Simulation summary

compound  system  method  remark  ΔE_seg from layer 8 to layer 2 (negative values favour segregation) [eV]  energy of segregation from the 8th to the 3rd atomic layer (negative when favoured) [eV]
H-covered Si(111)  neutral Te atom on Si's site, 1.15 nm² cell  r2SCAN+rVV10  this method missed its lab check; includes a rearrangement of the surface  -0.43  -0.10